With PBEsol+DMFT, we obtain for the (110) surface of FePtCu (Imm2) (8.6 Å film) a largest paramagnetic-state d-shell local moment at long times of 2.820 μB and a largest instantaneous d-shell magnetic moment of 2.952 μB. Calculations on a (100)-oriented intermetallic Nb6NiCu surface (I4/mmm) (11.6 Å slab) with GGA-PBEsol yield a surface energy of 2.33 J m-2. With r²SCAN+rVV10, we obtain for a (11-20)-oriented ZnInAsTe surface (R3m) (8.6 Å slab) a VBM depth below vacuum of 5.29 eV. With GGA-PBEsol, we obtain for a (010)-oriented orthorhombic beryllium silicon nitride surface (Pna2_1) (11.5 Å slab) a surface energy of 2.59 J m-2. With PBEsol+SOC, we obtain for copper metasilicate (CuSiO3) (P2_1/m) (remark: not the ground state) a max. atomic spin moment m_s of 0.635 μB and a maximum on-site orbital magnetic moment (absolute value) of 0.064 μB. With DFT-LDA, we obtain for ScZrTi2P2 (I4mm) (remark: doubtful: it includes the strain energy of another functional's geometry) a ΔE_f of -1.28 eV atom⁻¹. With r2SCAN meta-GGA, we obtain for Sc2IrRu3As4 (C222) (remark: doubtful: the cell and its end members may not have kept one structure) a mixing energy relative to ScRu2As2 and ScIr2As2 in the I4/mmm structure of -15.07 meV per atom. With DD-r²SCANH, we obtain for a neutral sulfur vacancy defect (site 4 of 8) in ordered Mg0.5Cd0.25Zn0.25S (P3m1) (48-site supercell) a computed widest DOS gap near the Fermi level E_F of 3.044 eV and a computed HOMO-LUMO energy gap ΔE_HL of 3.044 eV. Calculations on neutral antisite arsenic on the aluminum sublattice (site 2 of 6) in GaAl6As6Sb (Cm) (42-site supercell) with GGA-PBEsol yield a computed widest DOS gap near the Fermi level E_F of 0.403 eV and a computed HOMO-LUMO energy gap ΔE_HL of 0.403 eV. Calculations on Co substituting for Ni (next to 12 Ni) in CrNi3 (P4/mmm) (1 in 27) with GGA-PBEsol yield a substitution energy E_sub of 0.25 eV. With HSE06 hybrid DFT, we obtain for chlorine substituting for boron in scandium rhodium platinum boride (Sc2Rh4Pt2B) (I4/mmm) (1 out of 4) a substitution energy E_sub of 4.83 eV. With GGA-PBEsol, we obtain for MnCu2Al Heusler alloy (Fm-3m) a density of states N(E) averaged over approximately E_F ± 0.4 eV of 0.380 states/eV per atom, a spin polarization P close to the Fermi level of -11.03 % and a max. atomic spin moment m_s of 3.357 μB. In the lab, it shows an ordered moment of 4 μB (Heusler, for Mn). Calculations on tungsten substituting for copper in orthorhombic SrCuO2 (W doping level: 25%) with r2SCAN meta-GGA yield a lattice constant a of 3.665 Å, a lattice parameter b of 15.89 Å, a c-axis length of 4.287 Å, an average distance from the dopant site to its 4 nearest neighbors of 1.878 Å and a relative change in volume per atom of 9.463 %. Calculations on Pt substituting for Rh (next to 8 Al and 6 Ni) in RhNiAl2 (P4/mmm) (16.7% Pt) with HSE06 hybrid DFT (remark: doubtful: the cells may differ in a second way, such as a distortion that only some of them made, so their differences needn't come from the stated change) yield a density of states N(E) averaged over approximately E_F ± 0.4 eV of 0.348 states/eV per atom. With r2SCAN meta-GGA, we obtain for PtPbAsO6 (P312) a density of states N(E) averaged over approximately E_F ± 0.4 eV of 0.318 states/eV per atom. With PET-MAD-S 1.6 (machine-learned potential), we obtain for ordered Hf0.5Zr1.5Pd (P4mm) (remark: without LO-TO splitting) an ω_max(Γ) of 202 1/cm.